Computed values

- a-InZnO (In:Zn = 1:1), interstitial H (charge -1; with two electrons trapped on metals): r2SCAN (remark: not checked against measurements; a learned potential made the glass; with the core hole its sign may differ; most sites may ionize in a larger cell; some sites aren't minima in HSE06; most sites include a lasting rearrangement of the glass; most sites are probably less stable than at charge +1) spread (1σ) of the initial-state O 1s BE shift among 30 sites, each the average over O within 4 Å of the defect not in hydroxyls, relative to the same atoms in the defect-free structure 0.11 eV